Simulation summary

calcium tin antimonide (Ca₂SnSb₂) (space group C2/m); LDA; density of states within about 0.4 eV of the Fermi level 0.392 states/eV per atom
Ga₂B₅P₆Sb (space group R3m); PBEsol; density of states within about 0.4 eV of the Fermi level 0.071 states/eV per atom
RhPtPd₂Ga₂ intermetallic (space group Pmc2₁); SG4; density of states within about 0.4 eV of the Fermi level 0.498 states/eV per atom
LaPtSn₂ intermetallic (space group P2₁/m), Zr-for-La substitution (ZrLa) (15-fold site), 1 in 8; PBEsol; density of states within about 0.4 eV of the Fermi level 0.382 states/eV per atom